Within PET-MAD-S 1.6 (machine-learned potential), AsBa₆H₆Mg₆P₅ (P31m, trigonal) is found to have a formation energy per atom of -0.96 eV per atom.
Within r2SCAN+rVV10, a neutral niobium antisite on the gallium site (Nb_Ga) in GaNb₆Pd (Pm-3, cubic) (32-atom cell) is found to have a N(E) within ~0.4 eV of EF of 1.077 states/eV per atom.
GeN₈Si₃Sn₂ (Cc, monoclinic) was studied in r2SCAN+D3(BJ), where its mean high-frequency relative permittivity equals 4.683 and its orientationally averaged refractive index in the long-wavelength limit equals 2.164.
Within TM, Hg substituting for In in SrMg2PtIn (I4mm) (1 in 5) is found to have a N(E) within ~0.4 eV of EF of 0.521 states/eV per atom.